DFT results

A C atom (in C6H17HfN2O; bonded to 2 H, N and C; C-N 1.49 Å, C-C 1.52 Å) of the adsorbed product of the step O-Hf(NEtMe)3* + H2O → O-Hf(NEtMe)2(OH)* + HNEtMe (earlier: Hf(NEtMe)4 binds at O-H and loses NEtMe as HNEtMe) on a-InGaZnO4 functionalized with OH at 6.9 groups/nm² (coverage 0.86 per nm²) was studied in PBEsol ΔSCF on r2SCAN+rVV10 geometries (remark: not checked against measurements; one small patch, and a learned potential made the glass; the surface is metastable, as it has a lower form; the product may have lower forms), where its E_B(C 1s) − E_B(C 1s of C bonded to 2 H, N and C in gas-phase Hf(NEtMe)4) equals -0.68 eV.
C on B's site next to S on N's site in BN [F-43m] (charge +1, spin 1/2, about C3v symmetry, nucleus: C with 3 N at 1.46 Å and 1 S at 1.99 Å, part of the defect and with the most spin) was studied in hybrid DFT (HSE06), where its principal ¹³C hyperfine coupling constant of smallest magnitude equals 49.2 MHz, its principal ¹³C hyperfine coupling constant of intermediate magnitude equals 49.2 MHz, its A(¹³C) principal value (largest in magnitude) equals 247 MHz and its core spin-polarisation contribution to the ¹³C Fermi contact term equals -82.2 MHz.
An O atom (neighbours Ga at 1.83 Å (which has 4 O), Ga at 2.07 Å (5 O), In at 2.26 Å (6 O), In at 2.45 Å (6 O)) in a-InGaZnO (In:Ga:Zn = 4:1:1) (defect-free, quenched sample 6, 1 eV broadening, energy scale calibrated to ZnO's measured peak) was studied in LAK with a full core hole on r2SCAN geometries (remark: not checked against measurements; a learned potential made the glass), where its cross section at the 1st of 4 maxima in the O K-edge NEXAFS spectrum equals 1.02 Mb, its absolute height of the 2nd of 4 peaks in the oxygen K-edge absorption spectrum equals 1.12 Mb, its photoabsorption cross-section σ at the 3rd of 4 O K-edge peaks equals 0.74 Mb and its O K-edge absorption cross section at the 4th of 4 peaks equals 0.56 Mb.
Within PBEsol on rescaled r2SCAN geometries, a free-standing 0.97 nm diameter [10-10] nanowire of WC [P-6m2] (36 atoms per repeat, as W18C18, 300 K, current along the wire) (remark: not checked against measurements; functionals differ widely on its moments) is found to have an electrical conductivity normalized to the bulk value for the same constant relaxation time of 0.355.
Within HSE06-D3(BJ)//r2SCAN+rVV10, the reaction N-H* + AlH3(NEtMe2) → N-AlH2(NEtMe2)* + H2 (first ligand exchange) on (0001) surface of β-Si3N4 covered with NH2 (6.0 nm⁻²) and NH (6.0 nm⁻²) (1.50 nm² cell) is found to have a calculated band gap of the thin slab before the reaction step (surface states included) of 4.14 eV, a slab HOMO energy vs. vacuum before reaction of -4.87 eV, an E_LUMO − E_vac of the slab before reaction of -0.73 eV, a calculated band gap E_g of the thin slab with surface states at the transition-state geometry of 3.80 eV, a calculated E_LUMO − E_HOMO of the thin slab after the step (surface states counted, any volatile product removed) of 3.97 eV and a vacuum-referenced highest occupied level of the reacted slab once any volatile product has desorbed of -4.52 eV.
An O atom (neighbours Zn at 1.92 Å (which has 4 O), In at 2.05 Å (5 O), In at 2.12 Å (5 O); 2.47 Å from the defect) at an O vacancy (charge +2; the missing O was bonded to 3 In; nearest metals In at 2.2 Å, In at 2.4 Å, In at 2.7 Å, Zn at 2.9 Å and In at 3.4 Å) in amorphous In-Zn oxide (In:Zn = 5:1) (1 eV broadening, energy scale calibrated to ZnO's measured peak) was studied in r2SCAN with a full core hole (remark: such values missed their lab check; a learned potential made the glass), where its O K-edge XANES onset energy at σ = 0.25 Mb equals 531.06 eV, its E_centroid (O K-edge XAS, 528–548 eV) equals 538.47 eV, its energy of the 1st of 3 peaks in the oxygen K-edge X-ray absorption spectrum equals 534.0 eV, its absorption peak position E_peak at the O K edge (peak 2 of 3) equals 542.3 eV and its O K-edge photoabsorption peak location (no. 3 of 3) equals 544.6 eV.
One Ne atom in vitreous La2Si2O7 (at one cell's lowest site, centred 2.39 Å from the nearest atom of the undisturbed glass, closest contact Ne to O 2.57 Å, at rest) was studied in r2SCAN+rVV10 (remark: a learned potential made the glass), where its Bader charge on Ne equals -0.04 e, its Δr_max of the host atoms equals 0.27 Å and its E_strain (glass) equals 0.07 eV.
A C atom (in C12H30N3Ti; bonded to 3 H and C; one of 6 alike) of the adsorbed product of the step O-H* + Ti(NEt2)4 → O-Ti(NEt2)3* + HNEt2 on hydroxylated anatase TiO2(001) surface (4.7 terminal OH/nm²) (coverage 0.78 per nm²) was studied in HSE06 ΔSCF on r2SCAN+rVV10 geometries (remark: its lab check passed, but had no case like this; the real surface's full reconstruction is left out; the product may have lower forms), where its binding energy E_b of the carbon 1s level with respect to the vacuum level of the surface without adsorbates (calibrated to one measured line) equals 289.79 eV.
An O atom (bonded to 2 In and 2 Ga; 3.43 Å from the defect) at an O vacancy (charge +2; the missing O was bonded to 2 In and 1 Ga; nearest metals In at 2.2 Å, In at 2.2 Å, Ga at 2.9 Å, In at 3.1 Å and Ga at 3.2 Å) in amorphous In-Ga oxide (In:Ga = 2:1) was studied in DFT (r2SCAN) (remark: such values missed their lab check; a learned potential made the glass; the sign means little, as η is near 1), where its C_Q(¹⁷O) equals 1.88 MHz and its asymmetry parameter η of the electric field gradient tensor equals 0.99.
Within r2SCAN with a full core hole, an O atom (neighbours Zn at 2.04 Å (which has 4 O), Zn at 2.08 Å (4 O), In at 2.19 Å (4 O), In at 2.20 Å (6 O); 2.49 Å from the defect) at an O vacancy (charge +2; the missing O was bonded to 4 In; nearest metals In at 2.4 Å, In at 2.4 Å, In at 2.5 Å, In at 2.7 Å and Zn at 3.0 Å) in amorphous In-Zn oxide (In:Zn = 1:2) (1 eV broadening, energy scale calibrated to ZnO's measured peak) (remark: such values missed their lab check; a learned potential made the glass; the structure isn't a minimum in HSE06) is found to have an O K-edge XANES onset energy at σ = 0.25 Mb of 531.50 eV, an E_centroid (O K-edge XAS, 528–548 eV) of 538.02 eV, an energy of the 1st of 2 peaks in the oxygen K-edge X-ray absorption spectrum of 533.9 eV and an absorption peak position E_peak at the O K edge (peak 2 of 2) of 538.8 eV.
Within DFT (r2SCAN), an O atom (bonded to 3 In; 3.64 Å from the defect) at interstitial H (charge +1; as a hydroxyl; nearest metals In at 2.5 Å, In at 2.7 Å, In at 2.9 Å, In at 3.2 Å and In at 3.3 Å) in amorphous In-Ga-O with In:Ga = 3:1 (remark: not checked against measurements; a learned potential made the glass; without the cell's charged background, about 0.2 eV higher per unit of positive charge; with the core hole its sign may differ) is found to have an initial-state O 1s core-level binding energy shift relative to the O average in the defect-free film of -0.27 eV and an initial-state ΔBE(O 1s) vs. the same atom without the defect of 0.02 eV.
Within DFT (r2SCAN), a defect pair of La at the Hf position and B at the Si position in hafnon (HfSiO4) (charge 0) is found to have a Bader charge on a single O atom at 1.1 Å from the defect centre of -0.79 e, an O Bader charge averaged over 2 atoms located 2.4 Å from the center of the defect of -1.50 e, a q_Bader(O) for one atom 2.5 Å from the defect center (lower of 2 distinct values at this distance) of -1.47 e, a Bader charge of one O atom 2.5 Å from the defect center (higher value of the 2 types at that distance) of -0.82 e, a Bader charge on a single O atom at 2.6 Å from the defect centre of -1.47 e and a Bader charge on a single Si atom at 2.7 Å from the defect centre of 3.19 e.